Calculated properties

[rev-vdW-DF2] cubic GeBr4 [No. 215], +4.5% biaxial strain in the (001) plane (remark: doubtful): hole eff. mass (directional harmonic avg.) = 2.446 m0
[LDA] cubic CsTlCl3 [No. 225]: hole eff. mass (directional harmonic avg.) = 0.581 m0
[GGA-PBEsol] fluorite CdF2, at 4 GPa: hole eff. mass (directional harmonic avg.) = 2.792 m0
[LDA] trigonal Na2SeO3 [No. 150], +2.25% biaxial strain in the (0001) plane, other dimensions held: hole eff. mass (directional harmonic avg.) = 7.259 m0
[LDA] cubic K2O [No. 225] (remark: doubtful): hole eff. mass (directional harmonic avg.) = 3.566 m0
[GGA-PBEsol] W2S3Se, sheet: hole eff. mass (directional harmonic avg.) = 0.426 m0
[r²SCAN] pyrochlore AgTaO3 [Fd-3m], +2.4% biaxial strain in the (110) plane (remark: doubtful: the result may have an error that comes from the set-up or the analysis): hole eff. mass (directional harmonic avg.) = 1.394 m0
[r²SCAN] monoclinic ScBN2 [No. 8]: hole eff. mass (directional harmonic avg.) = 1.046 m0
[GLLB-SC] trigonal In3AlP3As [No. 156]: hole eff. mass (directional harmonic avg.) = 0.222 m0
[rev-vdW-DF2] tetragonal LiOH [No. 129], -1% biaxial strain in the (001) plane: hole eff. mass (directional harmonic avg.) = 1.851 m0, strain energy = 0.687 meV atom⁻¹, mean biaxial stress (tension positive) = -0.823 GPa
[GGA-PBEsol] Cu4In3ScO8 [P2/m] (remark: doubtful): hole eff. mass (directional harmonic avg.) = 2.956 m0
[GGA-PBE] hexagonal Be2ScN2Cl [No. 187] (remark: doubtful: the gap is so narrow that the bands may be inverted): hole eff. mass (directional harmonic avg.) = 0.946 m0
[PBE+D3(BJ)] TiSn2S6 [P-3m1]: hole eff. mass (directional harmonic avg.) = 0.940 m0
[GGA-PBEsol] orthorhombic PbHfO3 [No. 38]: hole eff. mass (directional harmonic avg.) = 0.572 m0
[GGA-PBEsol] trigonal Sn3S4Se2 [No. 164]: hole eff. mass (directional harmonic avg.) = 0.690 m0
[LDA] rhombohedral LiCuCl2 [No. 166], at 6 GPa: hole eff. mass (directional harmonic avg.) = 1.362 m0
[LDA] monoclinic Sc3InGa2N6 [No. 5], on the lattice of Sc3InAl2N6: hole eff. mass (directional harmonic avg.) = 0.572 m0
[GGA-PBEsol] Ga2AlN3 [P3m1], at 4 GPa: hole eff. mass (directional harmonic avg.) = 0.621 m0
[GGA-PBEsol] rhombohedral InScO3 [No. 161], at 10 GPa: hole eff. mass (directional harmonic avg.) = 1.849 m0
[optB88-vdW] monoclinic La2GeSiO7 [No. 8], on the lattice of In2GeSiO7 (remark: doubtful): hole eff. mass (directional harmonic avg.) = 2.546 m0
[r²SCAN] tetragonal Sr3Hf2SnO9 [No. 123], at 7.5 GPa: hole eff. mass (directional harmonic avg.) = 1.285 m0
[revTPSS] rhombohedral LaCo3B4O12 [No. 155] (remark: doubtful): hole eff. mass (directional harmonic avg.) = 2.341 m0
[LAK] BaSrHfTiO6 [Pmmm] (remark: doubtful): hole eff. mass (directional harmonic avg.) = 1.371 m0
[TPSS] monoclinic Al8As7Sb [No. 6], +2.4% uniaxial strain along [010], other dimensions held: hole eff. mass (directional harmonic avg.) = 0.312 m0
[GGA-PBEsol] HfSi3C4 [P3m1]: hole eff. mass (directional harmonic avg.) = 0.378 m0
[rev-vdW-DF2] rhombohedral GaSc3O6 [No. 146], -2% biaxial strain in the (0001) plane: hole eff. mass (directional harmonic avg.) = 2.270 m0
[GGA-PBEsol] InAlAs2 [P3m1]: hole eff. mass (directional harmonic avg.) = 0.134 m0
[GGA-PBEsol] monoclinic Ca3Pb3Nb4S16 [No. 12]: hole eff. mass (directional harmonic avg.) = 1.095 m0
[LDA] defect chalcopyrite ZnGa2Se4 [I-4], +2% biaxial strain in the (001) plane: hole eff. mass (directional harmonic avg.) = 0.274 m0, strain energy = 3.651 meV atom⁻¹, mean biaxial stress (tension positive) = 1.230 GPa
[rev-vdW-DF2] rhombohedral Pb4SnSe4Te [No. 160] (remark: doubtful: the gap is so narrow that the bands may be inverted): hole eff. mass (directional harmonic avg.) = 0.101 m0
[r²SCAN] rhombohedral Mg2HfGeO6 [No. 146] (remark: doubtful): hole eff. mass (directional harmonic avg.) = 4.375 m0
[AM05] tetragonal Na2Mg2CS [No. 99]: hole eff. mass (directional harmonic avg.) = 0.956 m0